Calculated properties

Compound, Space group, Method, Absolute value of eQV_zz/h at the vanadium nucleus [MHz], Highest nuclear quadrupole resonance frequency of vanadium [MHz]
monoclinic titanium vanadium telluride (TiV2Te6), C2/m, r2SCAN+rVV10, 5.39, 1.11